First-principles data

* SrPd2In5 in Immm: r2SCAN optical dielectric constant (real part, 633 nm) -14, imaginary part of the relative permittivity at 633 nm 21
* RuIrPd in No. 156: r2SCAN optical dielectric constant (real part, 633 nm) -27, imaginary part of the relative permittivity at 633 nm 36
* LaSc4Au5 in No. 123: r2SCAN optical dielectric constant (real part, 633 nm) -2.7, imaginary part of the relative permittivity at 633 nm 8.7
* Y5CuZn4 in No. 123: r2SCAN optical dielectric constant (real part, 633 nm) 1.6, imaginary part of the relative permittivity at 633 nm 16
* Mg5Ag4 in No. 193: r2SCAN optical dielectric constant (real part, 633 nm) -26, imaginary part of the relative permittivity at 633 nm 15
* Ba2Ga3Al4Sn in No. 115: r2SCAN optical dielectric constant (real part, 633 nm) 2.9, imaginary part of the relative permittivity at 633 nm 30
* MnVS4 in No. 12: r2SCAN+rVV10 optical dielectric constant (real part, 633 nm) 7.6, imaginary part of the relative permittivity at 633 nm 12
* Ca4Pd7Au6 in No. 229: r2SCAN optical dielectric constant (real part, 633 nm) -1.0, imaginary part of the relative permittivity at 633 nm 13